DFT results

orthorhombic C5H3NO3S [Pna21] / r2SCAN+rVV10 / nitrogen electric field gradient (V_zz) -1.68 ×10²¹ V/m² / N quadrupolar asymmetry parameter η_Q 0.39 / N quadrupolar coupling constant C_Q (absolute value) 0.829 MHz / highest pure quadrupole resonance frequency of nitrogen 0.703 MHz / sulfur electric field gradient (V_zz) 16.2 ×10²¹ V/m² / S quadrupolar asymmetry parameter η_Q 0.51
BaScPt2Al [I-4m2] / r2SCAN / formation energy -1.0 eV per atom
tetragonal La-Ti-Ga compound LaTi2Ga4 [I4/mmm] / r2SCAN / avg. Bader charge (La) 1.32 e / avg. Bader charge (Ti) 0.99 e / avg. Bader charge (Ga) -0.82 e
rhombohedral BrHTeTh [R3m] / r2SCAN+rVV10 / Br quadrupolar coupling constant C_Q (absolute value) 7.86 MHz / highest pure quadrupole resonance frequency of bromine 3.93 MHz